Simulation summary

monoclinic HfO2 in P21/c, monoclinic, carbon in an interstitial position, overall spin moment 1 μB when the defect charge is +3, 0 μB when it is +2, metastable arrangement when it is +2 | r2SCAN (remark: one charge is never the lowest (negative U); such energies were too low in their lab check) | photon energy of vertical emission on electron capture at charge +3, if radiative: 1.19 eV